Simulation summary

crystal  space group  case  theory  remark  result
H/Si(001)-(2×1) (fully covered apart from the reacting sites)  -  band of the wag of SiH2 bonded to Cl and Sn (one mode per cell) at the reacting site after the step SiH2Cl2(g) → SiH2Cl* + Cl* (at the two atoms of one dimer (bare Si and bare Sn)), A_cell = 2.4 nm²  r2SCAN+rVV10  the product may have lower forms  harmonic wavenumber 783 cm-1; harmonic wavenumber with D in place of H 587 cm-1
bare AlN(10-10)  -  band of the antisymmetric C-H stretch of CH3 bonded to Si (the lower in wavenumber of 2 such; 2 modes per cell) at the reacting site after the step SiMe3(NMe2) → SiMe3* + NMe2*, 0.9 nm² cell  DFT-PBEsol  the product may have lower forms  harmonic wavenumber (intensity-weighted mean) 3019 cm-1
β-Si₃N₄  -  point defect N_Si, charge 0, C1 symmetry, local vibrational mode: the 2nd highest of 3 found about its light atoms, in a phonon gap  PBEsol at r2SCAN's lattice  its lab check passed, but had no case like this; further local modes may be missing  harmonic wavenumber 786 cm-1
4H-SiC  -  Hᵢ–Nᵢ, 4H polytype, charge 0, Cs symmetry, local vibrational mode: the 3rd highest of 8, mainly a stretch of C-N  DFT-r2SCAN  -  harmonic wavenumber 1292 cm-1; harmonic wavenumber (¹⁵N in place of ¹⁴N at the defect's N) 1271 cm-1; harmonic wavenumber (¹³C in place of ¹²C at a C 1.09 Å from the defect's H) 1268 cm-1
zinc blende Si₀.₅Ge₀.₅  -  Hᵢ–Oᵢ, an ordered alloy, charge +1, C1 symmetry, local vibrational mode: the highest of 5 found about its light atoms, mainly a stretch of O-H  DFT-r2SCAN  further local modes may be missing  harmonic wavenumber 3416 cm-1; harmonic wavenumber (64-site cell, one k-point) 3410 cm-1; harmonic wavenumber (D in place of the defect's H) 2487 cm-1; harmonic wavenumber (¹⁸O in place of ¹⁶O at the defect's O) 3404 cm-1
alpha-quartz SiO2  P3221  interstitial O next to interstitial O, charge +1, C1 but nearly C2 symmetry, local vibrational mode: the only one, mainly a stretch of O-O  DFT-r2SCAN  its lab check passed, but had no case like this  harmonic wavenumber 1708 cm-1; harmonic wavenumber (¹⁸O in place of ¹⁶O at both of the defect's O) 1611 cm-1
hydroxylated α-Al2O3(0001), with 15.3 bridging OH per nm²  -  gain peak (mostly the O-H stretch of OH bonded to two Al; the higher in wavenumber of 2 such) in the infrared difference spectrum (after less before, reacting groups only, field normal to the surface, 20 cm-1 line width) of the step O-H* + O-HfCl3* → (O)2HfCl2* + HCl (earlier: HfCl4 binds at O-H and loses Cl as HCl), 1.4 nm² cell  r2SCAN+rVV10  such values missed their lab check in r2SCAN+rVV10; the product may have lower forms  harmonic wavenumber 3835 cm-1
gaseous RuH3  -  name: ruthenium trihydride  ωB97X-D3(BJ)  -  harmonic wavenumber (mode 1 of 6 in ascending order) 594 cm-1; harmonic wavenumber (mode 2 of 6 in ascending order) 738 cm-1; harmonic wavenumber (mode 3 of 6 in ascending order) 739 cm-1; harmonic wavenumber (mode 4 of 6 in ascending order) 2130 cm-1; harmonic wavenumber (mode 5 of 6 in ascending order) 2130 cm-1; harmonic wavenumber (mode 6 of 6 in ascending order) 2218 cm-1
hydrogen-terminated germanium (100)-(2×1) with one hydrogen atom at each end of every dimer  -  band of the antisymmetric C-H stretch of CH3 bonded to N (the lower in wavenumber of 2 such; 9 modes per cell) at the reacting site after the step Ge-H* + Hf(NMe2)4 → Ge-Hf(NMe2)3* + HNMe2, A_cell = 1.3 nm²  rev-vdW-DF2  the product may have lower forms  harmonic wavenumber (intensity-weighted mean) 2908 cm-1
cubic Sc₂O₃  -  point defect Hᵢ, charge +1, C1 symmetry, local vibrational mode: the highest of 3, mainly a stretch of O-H  RPBE at r2SCAN's lattice  rough, as the stretch pulls hard on its neighbours  harmonic wavenumber 2954 cm-1
gaseous BFCl  -  name: chlorofluoroboron  ωB97X-D3(BJ)  -  harmonic wavenumber (mode 1 of 3 in ascending order) 384 cm-1; harmonic wavenumber (mode 2 of 3 in ascending order) 811 cm-1; harmonic wavenumber (mode 3 of 3 in ascending order) 1337 cm-1
hydroxylated (1̄11)-oriented monoclinic HfO₂ surface with 2.3 × 10¹⁴ terminal and 2.3 × 10¹⁴ bridging OH per cm²  -  band of the bend of OH bonded to two Hf (the lower in wavenumber of 2 such; one mode per cell) at the reacting site before the step O-H* + ZnEt2 → O-ZnEt* + C2H6, A_cell = 1.3 nm²  rev-vdW-DF2  such values missed their lab check in r2SCAN+rVV10  harmonic wavenumber 947 cm-1
AlAs  -  point defect Be_Al, charge -1, Td symmetry, local vibrational mode: the only one, 3-fold degenerate  RPBE at r2SCAN's lattice  -  harmonic wavenumber (64-site cell, one k-point) 473 cm-1
clean GaN(0001)-2×2 with Ga adatoms  -  band of the bend of GaH bonded to three N (mixed with the wag of H bonded to two Ga; 2 modes per cell) at the reacting site after the step H2(g) → H* + H* (at an adatom and the nearest rest atom (bare Ga and bare Ga)), A_cell = 1.0 nm²  DFT-PBEsol  the product may have lower forms; less sure, as it couples to atoms that were held  harmonic wavenumber (intensity-weighted mean) 545 cm-1
gaseous HfO2  -  name: hafnium dioxide  ωB97X-D3(BJ)  -  harmonic wavenumber (mode 1 of 3 in ascending order) 289 cm-1; harmonic wavenumber (mode 2 of 3 in ascending order) 859 cm-1; harmonic wavenumber (mode 3 of 3 in ascending order) 944 cm-1
gaseous CoOF  -  name: fluorooxocobalt  ωB97X-D3(BJ)  -  harmonic wavenumber (mode 1 of 4 in ascending order) 121 cm-1; harmonic wavenumber (mode 2 of 4 in ascending order) 128 cm-1; harmonic wavenumber (mode 3 of 4 in ascending order) 644 cm-1; harmonic wavenumber (mode 4 of 4 in ascending order) 917 cm-1
bixbyite In2O3  Ia-3  Zn on In's site next to interstitial H, charge 0, C1 symmetry, local vibrational mode: the highest of 3, mainly a stretch of O-H  HSE06 at r2SCAN's lattice  rough, as the stretch pulls hard on its neighbours  harmonic wavenumber 3003 cm-1
C  Fd-3m  As on C's site next to interstitial H, charge 0, C3v symmetry, local vibrational mode: the 2nd highest of 2, 2-fold degenerate  RPBE at r2SCAN's lattice  -  harmonic wavenumber 1852 cm-1
clean Si0.25Ge0.75(001)-2×1  -  gain peak (mostly the Si-H stretch of SiH bonded to two Ge and Si) in the infrared difference spectrum (after less before, reacting groups only, field normal to the surface, 20 cm-1 line width) of the step Si2H6(g) → Si2H5* + H* (at the two atoms of one dimer (bare Si and bare Si)), A_cell = 2.5 nm²  r2SCAN+rVV10  the product may have lower forms  harmonic wavenumber 2154 cm-1
gaseous C2F2⁻  -  doublet, anion of: difluoroacetylene  ωB97X-D3(BJ)  -  harmonic wavenumber (mode 1 of 6 in ascending order) 271 cm-1; harmonic wavenumber (mode 2 of 6 in ascending order) 288 cm-1; harmonic wavenumber (mode 3 of 6 in ascending order) 536 cm-1; harmonic wavenumber (mode 4 of 6 in ascending order) 941 cm-1; harmonic wavenumber (mode 5 of 6 in ascending order) 1000 cm-1; harmonic wavenumber (mode 6 of 6 in ascending order) 1582 cm-1